Computed values

formula, symmetry, theory, a [angstrom], lattice constant b [angstrom], lattice constant c [angstrom]
CsF6FeTi, "Imma, No. 74", PBE+U, 7.457, 7.717, 10.79